- La3YV4O16 [C222]: r2SCAN meta-GGA stiffness coefficient c11 297 GPa, stiffness coefficient c12 79.2 GPa, stiffness coefficient c13 80.7 GPa, stiffness coefficient c22 130 GPa, stiffness coefficient c23 116 GPa, stiffness coefficient c33 135 GPa
- Sc2CF2 [R-3m], absolute temperature 600 K: r2SCAN+rVV10 frequency at 50% cumulative lattice thermal conductivity 116 cm⁻¹, frequency at 90% cumulative lattice thermal conductivity 247 cm⁻¹
- C8H4O4Sn [C2]: r2SCAN+rVV10 (remark: without LO-TO splitting) highest Γ-point phonon frequency 3208 cm⁻¹
- In3AsSe3 [Cm]: r2SCAN with spin–orbit coupling (remark: The undoped crystal's own electrons and holes change the coefficient by 10 μV/K or more up to 10¹⁸ per cm³ at 600 K and up to 10¹⁹ at 900 K, and the second set's often at heavier doping and lower temperature too. Those values, of which some even have their sign reversed, hang on the gap, and on giving electrons and holes the same relaxation time. r2SCAN usually makes a gap too narrow. HSE06 gives these bands a gap of 0.91 eV) 300 K thermoelectric power (TEP) without doping -559 μV K⁻¹, 600 K thermoelectric power (TEP) without doping -273 μV K⁻¹, 900 K thermoelectric power (TEP) without doping -190 μV K⁻¹
- Ba3CaRhO6 [R-3c]: PBEsol+U static dielectric constant ε_0 16.7
- Sr3BiRhO6 [R-3c], absolute temperature 300 K: r2SCAN meta-GGA frequency at 50% cumulative lattice thermal conductivity 51 cm⁻¹, frequency at 90% cumulative lattice thermal conductivity 168 cm⁻¹
- betaII-lithium manganese silicate, absolute temperature 300 K: r2SCAN+U frequency at 50% cumulative lattice thermal conductivity 70 cm⁻¹, frequency at 90% cumulative lattice thermal conductivity 182 cm⁻¹
- SrHfN2 [P4/nmm]: r2SCAN meta-GGA vibrational Helmholtz energy A_vib at 50 K 56 meV/atom, vibrational Helmholtz energy A_vib at 100 K 53 meV/atom, vibrational Helmholtz energy A_vib at 200 K 40 meV/atom, vibrational Helmholtz energy A_vib at 298 K 18 meV/atom, vibrational Helmholtz energy A_vib at 600 K -88 meV/atom, vibrational Helmholtz energy A_vib at 1000 K -284 meV/atom
- cubic indium germanate, hole carriers: r2SCAN with spin–orbit coupling thermopower at 300 K for a doping level of 1e+18 cm⁻³ 801 μV K⁻¹, thermopower at 300 K for a doping level of 1e+19 cm⁻³ 602 μV K⁻¹, thermopower at 300 K for a doping level of 1e+20 cm⁻³ 404 μV K⁻¹, thermopower at 300 K for a doping level of 1e+21 cm⁻³ 207 μV K⁻¹
- β-zinc pyrovanadate, electron transport: HSE06 with spin–orbit coupling (S²σ/τ)_max at T = 300 K 20 ×10¹⁰ W/(m K² s), (S²σ/τ)_max at T = 600 K 35 ×10¹⁰ W/(m K² s), (S²σ/τ)_max at T = 900 K 41 ×10¹⁰ W/(m K² s)
- MgAgAs-type ErPdSb, hole carriers: r2SCAN with spin–orbit coupling (remark: The undoped crystal's own electrons and holes change the coefficient by 10 μV/K or more up to 10¹⁸ per cm³ at 300 K, up to 10¹⁹ at 600 K and up to 10²⁰ at 900 K, and the second set's often at heavier doping and lower temperature too. Those values hang on the gap, and on giving electrons and holes the same relaxation time. In the DFT code and without spin-orbit coupling, HSE06 gives these bands a gap of 0.43 eV) thermopower at 600 K for a doping level of 1e+18 cm⁻³ 55 μV K⁻¹, thermopower at 600 K for a doping level of 1e+19 cm⁻³ 152 μV K⁻¹, thermopower at 600 K for a doping level of 1e+20 cm⁻³ 126 μV K⁻¹
- orthorhombic lithium titanyl phosphate, absolute temperature 300 K: r2SCAN meta-GGA κ_ph 3.3 W/m·K, κ_lat without phonon-isotope scattering 3.3 W/m·K, lattice thermal conductivity at a grain size of 100 nm 2.8 W/m·K, thermal diffusivity due to phonons 1.3 mm²/s, volumetric specific heat at constant volume 2.60 MJ/(m³ K), heat-capacity-weighted anharmonic linewidth-to-frequency ratio in percent 3.7